Formula	Space group	System	Functional	Result
zinc-blende cadmium oxide	-	(110)-oriented surface, 10.8 Å thick	PBEsol	avg. NN distance r<sub>NN</sub> 2.146 Å; film thickness t from the outermost nuclear positions 9.019 Å; separation of the closest pair of atoms 2.076 Å
BiGeSbTe4	R3m	atomically thin sheet, 2-layer	rev-vdW-DF2	avg. NN distance r<sub>NN</sub> 3.007 Å; vertical height h between the lowest and highest atoms 25.10 Å; average spacing between neighboring layers 13.94 Å
TaMoCN	P-6m2, hexagonal	(11-20)-oriented surface, 5.8 Å thick	r2SCAN	avg. NN distance r<sub>NN</sub> 2.045 Å; film thickness t from the outermost nuclear positions 4.313 Å; separation of the closest pair of atoms 2.005 Å
PbSnTe2	R-3m	(11-20) surface, 4.6 Å film	PBE	avg. NN distance r<sub>NN</sub> 2.993 Å; film thickness t from the outermost nuclear positions 2.339 Å; separation of the closest pair of atoms 2.969 Å
ordered In<sub>0.5</sub>Ga<sub>0.5</sub>Sb<sub>0.5</sub>As<sub>0.5</sub>	P3m1, trigonal	(11-20)-oriented surface, 8.5 Å thick	LDA	avg. NN distance r<sub>NN</sub> 2.532 Å; film thickness t from the outermost nuclear positions 7.542 Å; separation of the closest pair of atoms 2.418 Å
TiNiGe	Pnma	(100) surface, 9.3 Å film	PBEsol	avg. NN distance r<sub>NN</sub> 2.356 Å; film thickness t from the outermost nuclear positions 8.365 Å; separation of the closest pair of atoms 2.259 Å
Fe<sub>2</sub>CoAl	P4/mmm, tetragonal	(110)-oriented surface, 5.8 Å thick	PBEsol	avg. NN distance r<sub>NN</sub> 2.393 Å; film thickness t from the outermost nuclear positions 4.161 Å; separation of the closest pair of atoms 2.347 Å
rock-salt lead sulfide	-	(001)-oriented surface, 8.8 Å thick	LDA	avg. NN distance r<sub>NN</sub> 2.825 Å; film thickness t from the outermost nuclear positions 5.668 Å; separation of the closest pair of atoms 2.816 Å
delta′-NbN	P63/mmc	(10-10) surface, 7.7 Å film	PBEsol	avg. NN distance r<sub>NN</sub> 2.139 Å; film thickness t from the outermost nuclear positions 6.410 Å; separation of the closest pair of atoms 2.112 Å
ordered Ta<sub>0.25</sub>Nb<sub>0.75</sub>Ru	-	(010) thin film, slab thickness of about 12 Å, indexed in the ordered cell, Nb atoms nearest the surface replaced with Ti	PBEsol	avg. NN distance r<sub>NN</sub> 2.614 Å; vertical height h between the lowest and highest atoms 11.43 Å; d<sub>NN</sub> between a substituted site and the rest of the film 2.502 Å
C11b tungsten disilicide	-	(110)-oriented surface, 6.9 Å thick	PBE	avg. NN distance r<sub>NN</sub> 2.541 Å; film thickness t from the outermost nuclear positions 4.672 Å; separation of the closest pair of atoms 2.515 Å
Sc<sub>2</sub>Ni<sub>2</sub>SnTe	R3m, rhombohedral	(11-20)-oriented surface, 6.4 Å thick	PBEsol	avg. NN distance r<sub>NN</sub> 2.538 Å; film thickness t from the outermost nuclear positions 4.613 Å; separation of the closest pair of atoms 2.460 Å
alumina	R-3, rhombohedral	(11-20)-oriented surface, 7.2 Å thick	PBEsol	avg. NN distance r<sub>NN</sub> 1.808 Å; film thickness t from the outermost nuclear positions 6.674 Å; separation of the closest pair of atoms 1.717 Å
Ti2InN3	P-3m1	(10-10) surface, 5.3 Å film	PBEsol	avg. NN distance r<sub>NN</sub> 1.875 Å; film thickness t from the outermost nuclear positions 5.402 Å; separation of the closest pair of atoms 1.789 Å
Ti<sub>2</sub>AlC MAX phase	-	(11-20)-oriented surface, 7.7 Å thick	PBE	avg. NN distance r<sub>NN</sub> 2.224 Å; film thickness t from the outermost nuclear positions 6.021 Å; separation of the closest pair of atoms 2.005 Å
Cs2I6Pd	I4/mmm	(100) face, 13.8 Å slab	r2SCAN	avg. NN distance r<sub>NN</sub> 2.978 Å; film thickness t from the outermost nuclear positions 12.77 Å; separation of the closest pair of atoms 2.655 Å
Pt<sub>3</sub>NiSi<sub>4</sub>	P2<sub>1</sub>/m, monoclinic	(010)-oriented surface, 7.1 Å thick	r2SCAN	avg. NN distance r<sub>NN</sub> 2.305 Å; film thickness t from the outermost nuclear positions 5.410 Å; separation of the closest pair of atoms 2.182 Å
PdNiSi<sub>2</sub>	Pmn2<sub>1</sub>, orthorhombic	(100)-oriented surface, 5.1 Å thick	PBEsol	avg. NN distance r<sub>NN</sub> 2.278 Å; film thickness t from the outermost nuclear positions 3.411 Å; separation of the closest pair of atoms 2.223 Å
VTiO<sub>4</sub>	Cmmm, orthorhombic	(010)-oriented surface, 6.5 Å thick	PBEsol	avg. NN distance r<sub>NN</sub> 1.834 Å; film thickness t from the outermost nuclear positions 5.848 Å; separation of the closest pair of atoms 1.765 Å
TiTaW<sub>2</sub>	Cmm2, orthorhombic	(010)-oriented surface, 4.6 Å thick	PBE	avg. NN distance r<sub>NN</sub> 2.646 Å; film thickness t from the outermost nuclear positions 2.302 Å; separation of the closest pair of atoms 2.532 Å
GeSi<sub>2</sub>N<sub>4</sub>	P2<sub>1</sub>/m, monoclinic	(010)-oriented surface, 4.5 Å thick	PBE	avg. NN distance r<sub>NN</sub> 1.716 Å; film thickness t from the outermost nuclear positions 3.675 Å; separation of the closest pair of atoms 1.626 Å
NbSiC2	R3m	(11-20) surface, 4.8 Å film	PBE	avg. NN distance r<sub>NN</sub> 1.897 Å; film thickness t from the outermost nuclear positions 3.344 Å; separation of the closest pair of atoms 1.829 Å
monoclinic Ba<sub>2</sub>BiTaO<sub>6</sub>	-	(010)-oriented surface, 6.1 Å thick	PBE	avg. NN distance r<sub>NN</sub> 2.115 Å; film thickness t from the outermost nuclear positions 4.906 Å; separation of the closest pair of atoms 1.846 Å
NbMo	P2/m, monoclinic	(100)-oriented surface, 6.5 Å thick	PBEsol	avg. NN distance r<sub>NN</sub> 2.611 Å; film thickness t from the outermost nuclear positions 5.107 Å; separation of the closest pair of atoms 2.525 Å